Calculated properties

- the reactant complex of the gas-phase ligand exchange Ti(N(CH3)2)4 + AlI3 → Ti(N(CH3)2)3I + Al(N(CH3)2)I2, singlet: ωB97M-V//ωB97X-D3(BJ) (remark: not checked against measurements) H_rel (298 K, separated reactants as zero) -181.4 kJ mol⁻¹
- amorphous oxide of Ga and Zn in the atomic ratio 2:1, Ga atom (bonded to 4 O; to 5 O without the defect; 2.21 Å from the defect) at an O vacancy (charge +2; the missing O was bonded to 2 Ga and 1 Zn; nearest metals Ga at 1.9 Å, Ga at 2.2 Å, Zn at 2.5 Å, Ga at 3.4 Å and Ga at 3.5 Å): HSE06 on r²SCAN geometries (remark: such values missed their lab check; a learned potential made the glass; the sign means little, as η is near 1) ⁷¹Ga quadrupole coupling constant (C_Q) 20.5 MHz
- gas-phase reaction of TiCl₄ with CH₃C(O)OH to form Ti(CH₃C(O)O)Cl₃ by proton transfer and HCl elimination: r²SCAN-D4//ωB97X-D3(BJ) (remark: the same calculation in ωB97M-V missed its lab check on transition metals' reaction enthalpies) ΔH_rxn at 298 K 3.3 kJ mol⁻¹
- monoclinic HfO₂(1̄11) fluorinated to 18.3 F atoms/nm², C atom (bonded to 3 H and S) of intact adsorbed MeSH, at a coverage of 0.76/nm²: r²SCAN ΔSCF on r²SCAN+rVV10 geometries (remark: not checked against measurements; the surface is metastable, as it has a lower form; a bond of the surface opens) core-level C 1s binding-energy shift (relative to C bonded to 3 H and S in gaseous MeSH) -0.06 eV, initial-state part of the C 1s shift (relative to C bonded to 3 H and S in gaseous MeSH) 1.17 eV, final-state (screening) part of the C 1s shift (relative to C bonded to 3 H and S in gaseous MeSH) -1.23 eV
- alpha-quartz SiO₂ in P3₂21, S–As defect pair (S_O–As_Si), charge 0, spin 1/2, about C1 symmetry, nucleus: S with 1 Si at 2.07 Å and 1 As at 2.34 Å, part of the defect and with the most spin: r²SCAN on HSE06 geometries (remark: the isotropic part lacks core polarization) isotropic ³³S hyperfine constant 35.7 MHz, b(³³S) [A∥ = a + 2b] 47.6 MHz
- m-ZrO₂, Y–Ge defect pair (Y_Zr–Ge_Zr), minimum-energy configuration at every charge state: HSE (remark: the pair may not be bound; not checked against measurements) E_f(strained) − E_f(unstrained) for q = -3 at E_F = E_VBM, hydrostatic ΔV/V_0 = -1.5% 322 meV, E_f(strained) − E_f(unstrained) for q = -3 at E_F = E_VBM, hydrostatic ΔV/V_0 = +1.5% -279 meV, strain-induced shift in formation energy under -2% in-plane biaxial strain on (001), q = -3, E_F = E_VBM 740 meV, strain-induced shift in formation energy under +2% in-plane biaxial strain on (001), q = -3, E_F = E_VBM -670 meV, formation energy change ΔE_form at the VBM for defect charge -3 (uniaxial stress ∥ [100], -1% strain) 196 meV, formation energy change ΔE_form at the VBM for defect charge -3 (uniaxial stress ∥ [100], +1% strain) -200 meV
- BN in F-43m, C on B's site next to C on B's site, charge +1, spin 1/2, about Cs symmetry: r²SCAN on HSE06 geometries integrated spin density summed over all B sites 0.16 electrons, integrated spin density summed over all C sites 0.62 electrons, integrated spin density summed over all N sites 0.22 electrons
- regular Si-O bond near the Si₄O₅N₂/Si(001) interface, 1.4 Å into the amorphous Si4O5N2 from interface 1, total charge 0, reaction: among the atoms of Si-O + H2, a step that breaks H-H and forms Si-H and O-H: HSE (remark: one path at one site in one model; a more direct path may be much lower; not checked against measurements) forward barrier height 2.75 eV
- HfZrO₄ in Pc, Ti–Ga defect pair (Ti_Hf–Ga_Hf), polar orthorhombic phase, Hf and Zr in alternate (001) planes, charge 0, spin 1/2, about C1 symmetry, nucleus: O with 2 Hf at 2.06 to 2.13 Å and 1 Zr at 2.17 Å, 4.77 Å from the atom with the most spin: DD-PBE0 on HSE06 geometries (remark: a lower, rearranged state exists) ¹⁷O hyperfine coupling (A_xx + A_yy + A_zz)/3 -5.38 MHz, ¹⁷O dipolar hyperfine coupling T (A∥ = a_iso + 2T) -5.33 MHz, ¹⁷O quadrupole coupling constant 1.08 MHz, site spin magnetisation (Voronoi-cell integration) 0.030 electrons
- am-In₂O₃, In atom (neighbours O at 2.05, 2.11, 2.16 and 2.19 Å; H at 1.88 Å; nearest metal In at 3.25 Å; 1.88 Å from the defect) at interstitial H (charge -1; as H on metal; nearest metals In at 1.9 Å, In at 2.7 Å, In at 2.9 Å, In at 3.1 Å and In at 3.2 Å): r²SCAN (remark: not checked against measurements; a learned potential made the glass; usually not the lowest form at this charge; without the cell's charged background, about 0.2 eV higher per unit of positive charge; with the core hole its sign may differ) initial-state ΔBE(In 1s) vs. the In mean in the defect-free film -0.24 eV, In 1s BE shift (initial state only, same atom, defective minus pristine) -0.25 eV
- N in place of O with additional F near the interface of amorphous SiO₂ atop amorphous InGaZnO₄ in model 2, depth in a-InGaZnO₄ = 1.5 Å, relative to interface 1: HISS (remark: one site in one model; the defect moves or rebonds away from this site; an unsure charge correction; its depth differs with its charge; not checked against measurements) binding energy E_b referenced to an isolated F atom, positive for a bound state, with the defect charge unchanged at +3 4.31 eV
- Ta dopant at the fcc-Cu Σ19[11̄0](331) STGB, one segregated atom for every 1.11 nm² of boundary: r²SCAN (remark: this method missed its lab check) E_seg at the most favorable segregation site, relative to a substitutional site in bulk Cu (negative if bound) -0.52 eV
- surface reaction Al(C₂H₅)₃(a) → Al(C₂H₅)₂(a) + C₂H₅(a) on Al-terminated Al₃Ta(110) with Cl preadsorbed at 7.2 atoms nm⁻², 1.4 nm² surface supercell: optB88-vdW//rev-vdW-DF2 (remark: the same calculation in rev-vdW-DF2 missed its lab check on clean surfaces' barriers; the surface itself rearranges; the layer rearranges into a lower form than its reference; the barrier may be far too high, as the path may not begin at the reactant's lowest pose; counts from the reactant's rearranged layer; the top may be too high, as its layer is in a higher form than the reactant's; may include a further rebuilding of the surface) reaction barrier measured from the adsorbed reactant 0.58 eV
- amorphous In-Ga-Zn-O (In:Ga:Zn = 5:1:3), O atom (neighbours Zn at 1.89 Å (which has 4 O), Zn at 2.01 Å (4 O), Zn at 2.02 Å (4 O), In at 2.31 Å (5 O); 3.3 Å from the defect) at an O vacancy (charge +2; the missing O was bonded to 2 In and 2 Zn; nearest metals In at 2.1 Å, Zn at 2.4 Å, In at 2.5 Å, Zn at 2.7 Å and Zn at 2.9 Å), broadening width 1 eV, energies corrected to reproduce the experimental peak in ZnO: r²SCAN with half a core hole (remark: not checked against measurements; a learned potential made the glass; includes a lasting rearrangement of the glass) O K-edge absorption cross section at the 1st of 4 peaks 1.26 Mb, σ_peak (O K-edge, 2nd of 4 peaks) 0.92 Mb, O K-edge XAS peak height (absolute cross section, 3rd of 4 peaks) 0.67 Mb, photoabsorption cross-section σ at O K-edge peak 4 of 4 0.45 Mb
- Ag at the Σ9 (114)[11̄0] symmetric tilt boundary in face-centred cubic Rh, solute coverage of 0.82 nm⁻²: RPBE (remark: the same calculation in r2SCAN missed its lab check) minimum segregation energy over all sites, relative to the most stable bulk Rh site (negative if bound) -0.74 eV
- amorphous In-Ga-Zn oxide (In:Ga:Zn = 1:2:1), Ga atom (bonded to 4 O at 1.82 to 1.93 Å) (the lower in coupling of 2 such), defect-free, quenched sample 7: LAK on r²SCAN geometries (remark: such values missed their lab check; a learned potential made the glass) ⁷¹Ga quadrupole coupling constant (C_Q) -11.0 MHz